We ran r2SCAN+rVV10 with HSE06 band edges on a Cd-on-Mg antisite in ordered Mg0.5Cd0.5Te [#156] (in the growth that favours it most) and found that its E_form (EF at midgap) is 0.01 eV.
When an Al-on-In antisite in ordered In0.875Al0.125P [#216] (site 4a at 0 0 0, in the growth that favours it most) is calculated with r2SCAN+rVV10 with HSE06 band edges, the E_form (EF at midgap) is -0.06 eV.